Q: What does r2SCAN give for Mg2MoRh3 [P4/mmm]?
A: The absorptive part of the interband relative permittivity at 0.5 eV is 42, the absorptive part of the interband relative permittivity at 0.75 eV is 29, the absorptive part of the interband relative permittivity at 1 eV is 36, the absorptive part of the interband relative permittivity at 1.25 eV is 41, the absorptive part of the interband relative permittivity at 1.5 eV is 32 and the absorptive part of the interband relative permittivity at 2 eV is 24.

Task: estimate the r2SCAN result for YPdZnSi2 [I-4m2].
Answer: absorptive part of the interband relative permittivity at 3 eV 17 and absorptive part of the interband relative permittivity at 5 eV 9.2

Task: estimate the r2SCAN result for VNiB [Cmcm].
Answer: absorptive part of the interband relative permittivity at 0.5 eV 59, absorptive part of the interband relative permittivity at 0.75 eV 54, absorptive part of the interband relative permittivity at 1 eV 48, absorptive part of the interband relative permittivity at 1.25 eV 46, absorptive part of the interband relative permittivity at 1.5 eV 39 and absorptive part of the interband relative permittivity at 2 eV 25

Task: estimate the r2SCAN result for Sr2ZnIn2 [Amm2].
Answer: absorptive part of the interband relative permittivity at 0.5 eV 49, absorptive part of the interband relative permittivity at 0.75 eV 39, absorptive part of the interband relative permittivity at 1 eV 32, absorptive part of the interband relative permittivity at 1.25 eV 19, absorptive part of the interband relative permittivity at 1.5 eV 13 and absorptive part of the interband relative permittivity at 2 eV 9.1

Q: What does r2SCAN give for Nb3SnB2 [P63/mmc]?
A: The absorptive part of the interband relative permittivity at 3 eV is 18 and the absorptive part of the interband relative permittivity at 5 eV is 15.

Q: What does r2SCAN give for ScPd9Al2 [P4/mmm]?
A: The absorptive part of the interband relative permittivity at 3 eV is 12 and the absorptive part of the interband relative permittivity at 5 eV is 6.1.

Task: estimate the r2SCAN result for Ta6NbMo2 [C2/m].
Answer: absorptive part of the interband relative permittivity at 3 eV 19 and absorptive part of the interband relative permittivity at 5 eV 18

Q: What does r2SCAN give for V5GeB2 [I4/mcm]?
A: The absorptive part of the interband relative permittivity at 0.5 eV is 53, the absorptive part of the interband relative permittivity at 0.75 eV is 56, the absorptive part of the interband relative permittivity at 1 eV is 39, the absorptive part of the interband relative permittivity at 1.25 eV is 35, the absorptive part of the interband relative permittivity at 1.5 eV is 30 and the absorptive part of the interband relative permittivity at 2 eV is 21.

Q: What does r2SCAN give for SrAu10In [Pmmm]?
A: The absorptive part of the interband relative permittivity at 0.5 eV is 99, the absorptive part of the interband relative permittivity at 0.75 eV is 64, the absorptive part of the interband relative permittivity at 1 eV is 37, the absorptive part of the interband relative permittivity at 1.25 eV is 23, the absorptive part of the interband relative permittivity at 1.5 eV is 16 and the absorptive part of the interband relative permittivity at 2 eV is 13.

Task: estimate the r2SCAN result for Sc2IrSi2 [P4/mbm].
Answer: absorptive part of the interband relative permittivity at 0.5 eV 33, absorptive part of the interband relative permittivity at 0.75 eV 23, absorptive part of the interband relative permittivity at 1 eV 15, absorptive part of the interband relative permittivity at 1.25 eV 12, absorptive part of the interband relative permittivity at 1.5 eV 11 and absorptive part of the interband relative permittivity at 2 eV 15

Q: What does r2SCAN give for Ba2Ag3In [Cm]?
A: The absorptive part of the interband relative permittivity at 3 eV is 6.5 and the absorptive part of the interband relative permittivity at 5 eV is 4.5.

Task: estimate the r2SCAN result for VMoAl [Cmcm].
Answer: absorptive part of the interband relative permittivity at 3 eV 23 and absorptive part of the interband relative permittivity at 5 eV 9.1

Q: What does r2SCAN give for Mg5Ag4Bi [P4/mmm]?
A: The absorptive part of the interband relative permittivity at 0.5 eV is 142, the absorptive part of the interband relative permittivity at 0.75 eV is 87, the absorptive part of the interband relative permittivity at 1 eV is 47, the absorptive part of the interband relative permittivity at 1.25 eV is 28, the absorptive part of the interband relative permittivity at 1.5 eV is 21 and the absorptive part of the interband relative permittivity at 2 eV is 15.

Q: What does r2SCAN give for SrPd2GeSi [I4mm]?
A: The absorptive part of the interband relative permittivity at 3 eV is 8.3 and the absorptive part of the interband relative permittivity at 5 eV is 5.6.

Task: estimate the r2SCAN result for La3Ir2Cu4 [C2/m].
Answer: absorptive part of the interband relative permittivity at 3 eV 16 and absorptive part of the interband relative permittivity at 5 eV 6.0

Q: What does r2SCAN give for TiTaInC [P-3m1]?
A: The absorptive part of the interband relative permittivity at 3 eV is 17 and the absorptive part of the interband relative permittivity at 5 eV is 13.

Task: estimate the r2SCAN result for MgRh4Zn2Sn [R-3m].
Answer: absorptive part of the interband relative permittivity at 0.5 eV 18, absorptive part of the interband relative permittivity at 0.75 eV 16, absorptive part of the interband relative permittivity at 1 eV 17, absorptive part of the interband relative permittivity at 1.25 eV 19, absorptive part of the interband relative permittivity at 1.5 eV 19 and absorptive part of the interband relative permittivity at 2 eV 17

Task: estimate the r2SCAN result for SrCu6Zn6 [Immm].
Answer: absorptive part of the interband relative permittivity at 0.5 eV 128, absorptive part of the interband relative permittivity at 0.75 eV 86, absorptive part of the interband relative permittivity at 1 eV 59, absorptive part of the interband relative permittivity at 1.25 eV 30, absorptive part of the interband relative permittivity at 1.5 eV 18 and absorptive part of the interband relative permittivity at 2 eV 9.7

Q: What does r2SCAN give for HfNb2Re3 [P4/mmm]?
A: The absorptive part of the interband relative permittivity at 0.5 eV is 33, the absorptive part of the interband relative permittivity at 0.75 eV is 13, the absorptive part of the interband relative permittivity at 1 eV is 21, the absorptive part of the interband relative permittivity at 1.25 eV is 28, the absorptive part of the interband relative permittivity at 1.5 eV is 25 and the absorptive part of the interband relative permittivity at 2 eV is 28.

Task: estimate the r2SCAN result for La5NiAu2 [Pbam].
Answer: absorptive part of the interband relative permittivity at 3 eV 9.5 and absorptive part of the interband relative permittivity at 5 eV 6.5

Task: estimate the r2SCAN result for La2Ag3Au2 [C2/m].
Answer: absorptive part of the interband relative permittivity at 0.5 eV 68, absorptive part of the interband relative permittivity at 0.75 eV 41, absorptive part of the interband relative permittivity at 1 eV 30, absorptive part of the interband relative permittivity at 1.25 eV 21, absorptive part of the interband relative permittivity at 1.5 eV 20 and absorptive part of the interband relative permittivity at 2 eV 13

Task: estimate the r2SCAN result for MgZn2Ga3 [Cmmm].
Answer: absorptive part of the interband relative permittivity at 3 eV 8.8 and absorptive part of the interband relative permittivity at 5 eV 1.6

Task: estimate the r2SCAN result for YRh4Sn6 [I-42m].
Answer: absorptive part of the interband relative permittivity at 3 eV 17 and absorptive part of the interband relative permittivity at 5 eV 11

Q: What does r2SCAN give for Ti4Zn3 [P6/mmm]?
A: The absorptive part of the interband relative permittivity at 3 eV is 10 and the absorptive part of the interband relative permittivity at 5 eV is 6.5.

Q: What does r2SCAN give for Pt5Sn [C2/m]?
A: The absorptive part of the interband relative permittivity at 3 eV is 13 and the absorptive part of the interband relative permittivity at 5 eV is 7.1.

Task: estimate the r2SCAN result for LaPtCuIn2 [P4/nmm].
Answer: absorptive part of the interband relative permittivity at 0.5 eV 74, absorptive part of the interband relative permittivity at 0.75 eV 41, absorptive part of the interband relative permittivity at 1 eV 28, absorptive part of the interband relative permittivity at 1.25 eV 22, absorptive part of the interband relative permittivity at 1.5 eV 18 and absorptive part of the interband relative permittivity at 2 eV 13

Task: estimate the r2SCAN result for La4CoAu2 [C2/m].
Answer: absorptive part of the interband relative permittivity at 3 eV 9.8 and absorptive part of the interband relative permittivity at 5 eV 5.4

Q: What does r2SCAN give for Mg2Pt5Au [Pbam]?
A: The absorptive part of the interband relative permittivity at 0.5 eV is 90, the absorptive part of the interband relative permittivity at 0.75 eV is 44, the absorptive part of the interband relative permittivity at 1 eV is 30, the absorptive part of the interband relative permittivity at 1.25 eV is 27, the absorptive part of the interband relative permittivity at 1.5 eV is 26 and the absorptive part of the interband relative permittivity at 2 eV is 31.

Q: What does r2SCAN give for SrCaMgAl [F-43m]?
A: The absorptive part of the interband relative permittivity at 3 eV is 5.6 and the absorptive part of the interband relative permittivity at 5 eV is 2.3.

Task: estimate the r2SCAN result for SrPt3Al9 [R32].
Answer: absorptive part of the interband relative permittivity at 0.5 eV 45, absorptive part of the interband relative permittivity at 0.75 eV 26, absorptive part of the interband relative permittivity at 1 eV 19, absorptive part of the interband relative permittivity at 1.25 eV 18, absorptive part of the interband relative permittivity at 1.5 eV 14 and absorptive part of the interband relative permittivity at 2 eV 15

Task: estimate the r2SCAN result for Ni3Rh2Ga8 [Cmmm].
Answer: absorptive part of the interband relative permittivity at 0.5 eV 106, absorptive part of the interband relative permittivity at 0.75 eV 62, absorptive part of the interband relative permittivity at 1 eV 36, absorptive part of the interband relative permittivity at 1.25 eV 26, absorptive part of the interband relative permittivity at 1.5 eV 15 and absorptive part of the interband relative permittivity at 2 eV 10

Task: estimate the r2SCAN result for La3Ge5 [Cmcm].
Answer: absorptive part of the interband relative permittivity at 0.5 eV 53, absorptive part of the interband relative permittivity at 0.75 eV 36, absorptive part of the interband relative permittivity at 1 eV 29, absorptive part of the interband relative permittivity at 1.25 eV 24, absorptive part of the interband relative permittivity at 1.5 eV 22 and absorptive part of the interband relative permittivity at 2 eV 17